Computed values

intermetallic SrRu2Sn2 [I4/mmm, #139]; DFT-PBEsol; density of states within about 0.2 eV of the Fermi level: 0.493 states/eV per atom; shear modulus (Hill average): 31.60 GPa; Young's modulus (Hill average): 84.64 GPa; elastic constant C11: 134.8 GPa; elastic constant C12: 57.33 GPa; elastic constant C13: 70.76 GPa
cobalt ruthenium palladium germanide (CoRu2PdGe4) [Pm, #6]; rMS-RPBEl; density of states within about 0.2 eV of the Fermi level: 0.297 states/eV per atom; spin polarisation near the Fermi level: -10.51 %; largest spin moment on one atom: 0.637 μB